HISS predicts that a Si dangling bond (backed by three O) with added CH3 near the interface of SiO2 on Si(001) (3.1 Å into the amorphous SiO2 from interface 1) (remark: one site in one model; the site was built around H, so may be tight; a lower structure may be missing; not checked against measurements) has a BE relative to a free CH3 radical (positive = bound), charge state 0 initial and final of 4.25 eV, a binding energy (positive if bound) relative to a free CH3 radical (Fermi level at the VBM of Si) of 3.83 eV, a binding energy (positive if bound) relative to a free CH3 radical (Fermi level at mid-gap of Si) of 4.25 eV and a binding energy (positive if bound) relative to a free CH3 radical (Fermi level at the CBM of Si) of 4.25 eV.